Computed values

CoCp2 adsorbed on Co/Si-terminated CoSi(100) precovered with 10.2 H per nm², A = 1.56 nm² by optB88-vdW//rev-vdW-DF2 (remark: the same calculation in rev-vdW-DF2 missed its lab check on clean surfaces; includes a transfer of charge that depends on the cell, and is probably overstated; it binds differently on the clean surface) -> adsorption energy difference from the bare surface (positive if weaker) 0.08 eV
rutile SnO2 [P42/mnm], Ga on Sn's site next to Sb on Sn's site, in its lowest form at each charge by HSE (remark: the supercell may bias an open shell's anisotropy; not checked against measurements) -> minimum eigenvalue of the elastic dipole tensor P(q = +1), electron chemical potential at the VBM (positive for a defect that expands the host) -14.0 eV, intermediate principal component of the defect elastic dipole in charge state +1, Fermi energy at the valence-band maximum, positive for a defect that expands the host -10.5 eV, P_max(q = +1, EF = E_VBM), largest eigenvalue of the elastic dipole tensor (positive = expansion) -0.6 eV
one Ca atom on free-standing monolayer 1H-WSe2 with two neighbouring empty Se columns by r2SCAN+rVV10 (remark: this method missed its lab check) -> −ΔE_ads at the most stable site, relative to the free atom 3.92 eV, energy relative to bulk Ca at its deepest site -1.68 eV, energy change from an adatom on the pristine sheet to the most stable site -2.95 eV
Mo(N(CH3)2)4 adsorbed on Si-terminated tetragonal MoSi2(112) precovered with 4.8 CH3 per nm², 1.65 nm² cell by rev-vdW-DF2 -> longest Mo-N bond length in the adsorbate 1.95 Å, d_C–N of the adsorbed species 1.46 Å
exit-channel complex of the gas-phase Ga(CH3)3 + BBr3 → Ga(CH3)2Br + BBr2CH3 ligand exchange, singlet spin state by r2SCAN-D4//ωB97X-D3(BJ) (remark: not checked against measurements) -> enthalpy relative to the separated reactants at 298 K -149.4 kJ mol⁻¹
a free-standing (101) film of 6 cation layers cut from anatase (I41/amd) TiO2, 2×1 cell, bare, doped with 2 Ga for Ti and 1 O vacancy per 39 Å² cell, dopants in the second cation layer by LDA on r2SCAN+rVV10 geometries (remark: the same calculation in r2SCAN+rVV10 missed its lab check) -> energy change on moving Ga from the film's middle to the site, negative if favorable -0.005 eV per Ga
monoclinic hafnium oxide [P21/c], (Si(Hf)–Nb(Hf)) defect complex, minimum-energy configuration at every charge state by HSE (remark: not checked against measurements) -> transition level ε(+/0) measured from the VBM 4.06 eV, shift per unit pressure of the (+1/0) defect level measured from the valence band edge, ET − EV 23 meV/GPa, pressure coefficient of the (+1/0) transition level relative to the conduction band, as depth below the CBM -22 meV/GPa
single zinc adatom at an A-type step, with its square microfacet, on Ru(0001) by r2SCAN+rVV10 (remark: the slab's magnetism may be an artefact) -> adatom energy at the step bottom relative to the terrace -0.894 eV
fragmentation of surface-bound Ir(acac)(CO)2 into Ir(CO)2 and acac adsorbates on iridium (100), acac: acetylacetonate by harmonic transition-state theory on RPBE//rev-vdW-DF2 (remark: it probably has a faster way to split; only an estimate, as no saddle converged) -> 200 °C forward rate constant, log10(k/s⁻¹) 8.1, 300 °C forward rate constant, log10(k/s⁻¹) 9.0, 400 °C forward rate constant, log10(k/s⁻¹) 9.7, log₁₀(k_−1/s⁻¹), reverse step, per site with θ = 1 for each reacting adsorbate, T = 300 °C 2.6, base-10 logarithm of the reactive sticking coefficient at 300 °C -1.0
SiH2Cl2* dissociation to SiH2Cl* + Cl* over I-precovered (5.9 nm⁻²), Si-terminated C54-TiSi2(111), A = 1.36 nm² by harmonic transition-state theory on rev-vdW-DF2 (remark: this method missed its lab check on clean surfaces' barriers; the layer has a lower arrangement that the search missed; the surface itself rearranges; counts from the reactant's rearranged layer; the saddle is mainly another motion than the bond's breaking) -> log10 γ (reaction probability per gas-phase collision with the surface, no blocking by the layer, 300 °C) -12.3
reaction SiF3CH3* → SiF2CH3* + F* on Si-terminated ZrSi2(021) (axes c < a < b) by r2SCAN+rVV10//rev-vdW-DF2 (remark: the same calculation in rev-vdW-DF2 missed its lab check; DFT didn't follow the whole path) -> intrinsic activation energy of the surface step, from the adsorbed reactant 0.45 eV, transition-state energy relative to the gas-phase reactant 0.13 eV
one added water molecule (whole or as two hydroxyls) in amorphous In-Ga-Zn oxide (In:Ga:Zn = 1:1:2), Fermi level at the conduction band minimum, against water vapour by DD-PBE0 (remark: a learned potential made the glass; not checked against measurements, and a related check on crystals missed; without dispersion) -> SD of ΔHf over void-adjacent sites, q = 0, 2 OH 0.36 eV